Computed values

[LDA] AmO2 in Fm-3m (remark: doubtful: a missing or small moment may come from starting with too little spin, or none): net magnetization = 0.00 Bohr magnetons per atom
[r2SCAN] TiFeNiGa in F-43m (remark: not the ground state; doubtful): net magnetization = 0.26 Bohr magnetons per atom
[LDA] Heusler MnNi2Sb in Fm-3m, +2% uniaxial strain along [001]: net magnetization = 0.94 Bohr magnetons per atom; vs experiment: unstrained MnNi2Sb (L2_1, Fm-3m): saturation moment per atom 0.88 μB
[GAM] Co6Pt2FeNi in Amm2: net magnetization = 1.48 Bohr magnetons per atom
[vdW-DF-cx] Fe5Co6Ga in Cmmm: net magnetization = 1.91 Bohr magnetons per atom
[r2SCAN] CuMoO4 in Cmcm, +2.4% uniaxial strain along [100], other dimensions held: net magnetization = 0.17 Bohr magnetons per atom
[r2SCAN+D3(BJ)] β-O in R-3m: net magnetization = 1.00 Bohr magnetons per atom
[LDA] Co2Pt2NiAl in C2/m, spins parallel: net magnetization = 0.56 Bohr magnetons per atom
[HLE16] BaV3O8 in P21/m: net magnetization = 0.08 Bohr magnetons per atom
[PBEsol] MnNiTe2O8 in P-3m1: net magnetization = 0.25 Bohr magnetons per atom
[r2SCAN] K2NaSmCl6 in Fm-3m: net magnetization = 0.50 Bohr magnetons per atom
[HSE06] Fe5CoRh2 in I4/mmm: net magnetization = 2.41 Bohr magnetons per atom
[LDA] Mn2Pd3 in I4/mmm, spins 120° spiral: net magnetization = 0.00 Bohr magnetons per atom
[PBE] Sc2Cr4Ge5 in Ibam: net magnetization = 0.23 Bohr magnetons per atom
[r2SCAN+rVV10] MnV2B4 in Immm, on the lattice of MnFe2B4: net magnetization = 0.27 Bohr magnetons per atom
[PBEsol] MnFe2Ni8 in C2/m, +3.6% uniaxial strain along [100], other dimensions held: net magnetization = 1.23 Bohr magnetons per atom